Calculated properties

bare (110)-oriented tungsten surface, surface W atom (bonded to H and 10 W, and to C of the adsorbate; level with the adsorbate-free surface's top heavy atom; one of 3 alike) beside intact adsorbed Ru(EtCp)2, coverage 0.88 per nm² by r2SCAN+rVV10 (remark: partly dissociated, with a bond stretched by over 18%) -> W-H bond distance 2.03 angstrom, smallest bonded W–W distance 2.70 angstrom, longest W–W bond 3.18 angstrom, distance from surface W to the bonded C atom of the adsorbate 2.30 angstrom